Task: estimate the ωB97M-V//ωB97X-D3(BJ) result for the gas-phase dissociative ionization e⁻ + TiCl3(OtBu) → TiCl3⁺ + OtBu + 2 e⁻ (remark: not checked against measurements).
Answer: 0 K thermochemical threshold energy 13.20 eV